Computed values

half-Heusler AlLiSi by Boltzmann equation in r²SCAN → r2SCAN direction-averaged lattice thermal conductivity κL at 300 K 20.18 W/(m·K)